- CrTmS3 (P6322, hexagonal), transition: Néel: r2SCAN fit to orders, Monte Carlo Néel temperature by the fit to orders 70 K